First-principles data

| Compound | Space group | Case | Functional | Remark | Result |
|---|---|---|---|---|---|
| Al28SiC20 | R-3 | - | SCAN | - | formation energy per atom -0.2 eV/atom |
| Ta21Se4S3 | Cm | - | DFT (r2SCAN) | - | mean atomic volume 19 A^3/atom |
| PtNiFe | Cmmm | - | DFT (r2SCAN) | - | maximum local magnetic moment 3.32 μB; volume magnetization μ0M 1.35 T; magnitude of the spin polarisation P at the Fermi energy 68 %; E(lowest non-FM order) − E(FM) 64 meV per magnetic atom |
| B10O9N4 | P-62m | - | r²SCAN+rVV10 | no self-trapped carrier was found | self-trapping energy EST of a hole 0.00 eV |
| CsHfSbTe | R3m | - | r²SCAN+rVV10 | - | bulk modulus B 37 GPa |
| Hf2S (dihafnium sulfide) | P6_3/mmc | (10-10) surface plane | r²SCAN+rVV10 | - | work function φ 4.1 eV |
| BaTeI | Immm | - | r²SCAN+rVV10 | - | shear modulus of elasticity 8 GPa; Young modulus 21 GPa |
| AgAsSe2 | C2/c | - | r²SCAN+rVV10 | - | shear modulus of elasticity 12 GPa; Young modulus 32 GPa |